Task: estimate the r2SCAN+rVV10 result for an N atom (in C8H25N4Zr; bonded to H, 2 C and Zr; donating an H bond to O) of reacted Zr(NMe2)4 (turned into C8H25N4Zr (with H from the slab, on O)) on α-quartz SiO2(0001) with 9.7 geminal silanols per nm² (coverage 0.70 per nm²) (remark: other products may be lower).
Answer: bond length N-H 1.02 Å, bond length N-C 1.47 Å, bond length N-Zr 2.41 Å, hydrogen-bond length from H to its acceptor (donated to O) 2.09 Å and height above the adsorbate-free surface's top heavy atom 1.9 Å

Q: What does r2SCAN+rVV10 give for an N atom (in C2H10HfN3; bonded to 2 H and Hf; one of 2 alike) of the adsorbed product of the step N-Hf(NH2)(NMe2)2* + NH3 → N-Hf(NH2)2(NMe2)* + HNMe2 (earlier: Hf(NMe2)4 binds at N-H and loses NMe2 as HNMe2, then NH3 replaces the grafted group's NMe2 with NH2, releasing HNMe2) on NH2/NH-terminated β-Si3N4(0001) with 6.0 NH2 nm⁻² and 6.0 NH nm⁻² (areal coverage of 0.67 per square nanometer) (remark: the product may have lower forms)?
A: The bond length N-H is 1.01 Å, the bond length N-Hf is 2.05 Å and the height above the adsorbate-free surface's top heavy atom is 2.8 Å.